## tetragonal SrCuO2, Mg dopant on a Sr site, 1 in 8
r2SCAN+D3(BJ) results
substitution energy: 2.02 eV

## YPdAs (P4/nmm), Sb dopant on an As site, 1 in 8
MACE-MPA-0 (machine-learned potential) results
substitution energy: 0.38 eV

## VCr2Mn (I4/mmm), Cd dopant on a Mn site, 1 in 8
r²SCAN results
substitution energy: 2.79 eV

## chalcopyrite MgSiAs2, Ge dopant on a Si site, 1 in 16
HSE06 results
remark: doubtful: it includes the strain energy of another functional's geometry
substitution energy: 0.23 eV